Simulation summary

Task: estimate the DFT-PBEsol result for the (10-10) surface of Fe1 Ni1 (No. 166) (5.0 Å thick film).
Answer: work function 4.68 eV

Q: What does DFT (r2SCAN) give for ScAlO3 (R-3c)?
A: The hole mass (harmonic mean over directions) is 0.936 m_e and the highest zone-centre vibration of the computed cell is 771.1 cm⁻¹.

Q: What does PET-MAD-S 1.6 (machine-learned potential) give for In5GaP3Sb3 (Pm)?
A: The volume is 29.1 Å³/atom.

Task: estimate the DFT-PBE result for the (11-20) surface of trigonal BaSi2 (P-3m1) (8.2 Å film).
Answer: calculated band gap 0.00 eV
Measurements on bulk BaSi2 (orthorhombic, BaSi2 type, Pnma) find a band gap of 1.3 eV (300 K, indirect; one of two listed values).

Q: What does DFT-PBE give for the (10-10) surface of Mg1 O2 Zn1 (No. 166) (3.5 Å thick film)?
A: The surface energy is 1.40 J/m2.

Task: estimate the DFT-PBEsol result for the neutral Sn_{Si} defect (next to 4 Sn) in Ge1 Si1 Sn1 (No. 156) (24-atom supercell).
Answer: mean outward shift of the defect site's first shell of neighbours 0.140 Å and largest shift of a host atom 0.199 Å

Task: estimate the HSE06@PBE result for Mg1 S4 Se1 Zn4 (No. 160).
Answer: calculated widest gap near the Fermi level 2.718 eV and calculated gap between filled and empty levels 2.718 eV

Task: estimate the DFT-PBE result for Ge2Si3 (R3m).
Answer: lattice constant a 3.950 Å and lattice constant c 48.35 Å